Calculated properties

r²SCAN predicts that PdMgLa2O6 [P21/c] has an energy separation ΔE to the next valence band of 0.00 eV. r²SCAN gives Ca3Si2As4 [P21/c] an energy separation ΔE to the next valence band of 0.13 eV. r²SCAN+rVV10 predicts that TlRbCs2O3 [C2/m] has an energy separation ΔE to the next valence band of 0.00 eV. r²SCAN predicts that Be2TeS [I-42d] has an energy separation ΔE to the next valence band of 0.11 eV. r²SCAN+rVV10 gives Ba2TeSe5 [Cm] an energy separation ΔE to the next valence band of 0.16 eV. r²SCAN+rVV10 gives C3S2Cl4 [P21/c] an energy separation ΔE to the next valence band of 0.00 eV. r²SCAN+rVV10 predicts that Pt2TlS3 [R-3m] has an energy separation ΔE to the next valence band of 0.23 eV. r²SCAN gives Na2MgH4 [I41/acd] an energy separation ΔE to the next valence band of 0.19 eV. r²SCAN predicts that InAg2YS4 [Imma] has an energy separation ΔE to the next valence band of 0.08 eV. r²SCAN+rVV10 gives NbNa2FrS4 [I-42m] an energy separation ΔE to the next valence band of 0.00 eV. r²SCAN+rVV10 gives C3H9Cl3GaOP [Cc] an energy separation ΔE to the next valence band of 0.00 eV. r²SCAN predicts that Ba3MgTiWO9 [P63mc] has an energy separation ΔE to the next valence band of 0.00 eV. r²SCAN predicts that ZnP [Pbca] has an energy separation ΔE to the next valence band of 0.00 eV. r²SCAN+rVV10 predicts that C2HN3PbS [Pbca] has an energy separation ΔE to the next valence band of 0.00 eV. r²SCAN gives InLa9Ge3S21 [R3] an energy separation ΔE to the next valence band of 0.00 eV. r²SCAN+rVV10 gives Tl2HfO3 [P21/m] an energy separation ΔE to the next valence band of 0.51 eV. r²SCAN+rVV10 gives TiBrCl3 [Pmn21] an energy separation ΔE to the next valence band of 0.16 eV. r²SCAN predicts that Rb3Tl3PtO8 [R-3m] has an energy separation ΔE to the next valence band of 0.00 eV. r²SCAN+rVV10 gives Ba2SiSe4 [P21/m] an energy separation ΔE to the next valence band of 0.06 eV. r²SCAN gives AuLuPbS3 [Cmcm] an energy separation ΔE to the next valence band of 0.30 eV. r²SCAN gives Tutton salt Rb2Zn(SO4)2·6H2O an energy separation ΔE to the next valence band of 0.00 eV. r²SCAN predicts that BiLaBaO4 [Imma] has an energy separation ΔE to the next valence band of 0.30 eV. r²SCAN+rVV10 predicts that AuNa2Rb3Sb2 [R-3m] has an energy separation ΔE to the next valence band of 0.00 eV. r²SCAN+rVV10 predicts that Cd2Fr3Cl7 [I4/mmm] has an energy separation ΔE to the next valence band of 0.00 eV.